DFT results

1. bare Ir(111), reaction MoCl5 → MoCl4* + Cl* at a full inhibitor layer of aniline (bound by aniline → aniline*; 1.3 per nm²), 1.59 nm² cell: r²SCAN+rVV10 Bader charge of the reacting Mo atom at the transition state 1.62 e, Bader charge of the reacting Cl atom at the transition state -0.52 e
2. Mo(110), with half a layer of O in threefold hollows (2×1), reaction Hf(NMe2)4 → C8H23HfN4* + H* (by C-H scission, on the surface's metal atoms; Hf(NMe2)4 = tetrakis(dimethylamido)hafnium) at a full inhibitor layer of butanethiol (bound by BuSH → C4H9S* + ½ H2; 5.0 per nm²), 1.82 nm² cell: r²SCAN+rVV10 (remark: an unconfirmed saddle; its electronic state is in doubt) Bader charge of the reacting Mo atom at the transition state 1.26 e, Bader charge of the reacting C atom at the transition state 0.54 e, Bader charge of the reacting H atom at the transition state -0.35 e